First-principles data

With DFT-HSE06, we obtain for a (100)-oriented MgY4In3 surface in I4/mmm (5.2 Å film) (remark: doubtful: it includes the strain energy of another functional's geometry) a specific surface energy of 1.0 J/m2.
Calculations on a (010)-oriented Ge5S2Se2Te surface in Cm (3.9 Å film) with rev-vdW-DF2 yield a specific surface energy of 0.4 J/m2.